Computed values

crystal, system, functional, remark, length of the breaking Sc-C bond in the transition state [angstrom], "rigid-slab imaginary frequency at the first-order saddle point, given as a positive number [cm-1]", transition-state net Bader charge of the adsorbate [e], ZPE difference between transition state and initial state [eV]
the reaction Sc(cyclo[C(CH2)CHCHCHCH])(MeCp)* → Sc(MeCp)* + cyclo[C(CH2)CHCHCHCH]* on Sc/Si-terminated ScSi(010) (axes c < a < b), -, rev-vdW-DF2, DFT didn't follow the whole path, 3.55, 56, -1.11, -0.10
reaction Sc(Me-amd)Cp2* → Sc(Me-amd)(Cp)* + (Cp)* on Al/Sc-terminated Al3Sc(111) precovered with 3.4 C2H5 per nm², "2.03 nm² cell, Me-amd: N,N'-dimethylacetamidinate", rev-vdW-DF2, -, 3.01, 13, -0.15, 0.00